| formula | symmetry | method | V/N [Å³ per atom] |
|---|---|---|---|
| K2BaTe2 | Cmc2_1 | r²SCAN+rVV10 | 39 |
| La3ScAs4 | P-3m1 | r²SCAN+rVV10 | 27 |